Simulation summary

MACE-MPA-0 (machine-learned potential) run on NaInI4 (I-4, tetragonal) finished: wavenumber of the lowest-lying optical phonon at the Brillouin zone centre (negative if imaginary) = 25.07 cm⁻¹
r2SCAN meta-GGA run on Hf3ZrPd2 (P4mm, tetragonal) finished: c-axis resistivity scaling figure of merit (ρ0λ) = 15.50 10⁻¹⁶ Ω m²